Computed values

| crystal | case | method | remark | result |
|---|---|---|---|---|
| gaseous 1,5-cyclooctadiene (cod) | C atom (bonded to H and 2 C; one of 4 alike), gas phase, single molecule | r2SCAN+rVV10 | - | d_C-H 1.09 Å; shortest C–C bond length 1.33 Å; largest bonded C–C distance 1.50 Å |
| gas-phase ion-pair formation e⁻ + HfCpF → HfCp⁺ + F⁻ + e⁻ | - | ωB97M-V//ωB97X-D3(BJ) | not checked against measurements; spin-contaminated; a ground state's spin is unsure | minimum energy thermochemically required for the reaction at 0 K 9.57 eV |
| isolated slab with 6 metal-atom layers built from bulk ferroelectric Pca21 ZrO2 in the (100) orientation | polar axis c, 1×2 cell, bare, doped with 1 Al for Zr and 1 interstitial H per 51 Å² cell, dopants in the second cation layer | LDA on r2SCAN+rVV10 geometries | not checked against measurements; the doped film is only metastable | Al doping energy ΔE with uptake of corundum Al2O3 and H2O and release of m-ZrO2 0.001 eV per Al; change in vacuum-level offset upon doping (face nearer the dopants minus far face) -0.30 eV |
| gas-phase dissociative ionization e⁻ + ScCl3(SMe2) → ScCl3⁺ + Me2S + 2 e⁻ | - | ωB97M-V//ωB97X-D3(BJ) | not checked against measurements | minimum energy thermochemically required for the reaction at 0 K 12.26 eV |